wurtzite ZnO (space group P63mc), Cu on Zn's site next to Na on Zn's site, charge -1, spin 1/2, about Cs symmetry, nucleus: Zn with 4 O at 1.92 to 1.98 Å, 3.2 Å from the atom with the most spin, mean of 2 alike
functional: DD-PBE0 on HSE06 geometries
remark: the isotropic part lacks core polarization
⁶⁷Zn Fermi contact parameter a: -2.43 MHz
axial hyperfine parameter b(⁶⁷Zn) (where A∥ = a + 2b): -0.33 MHz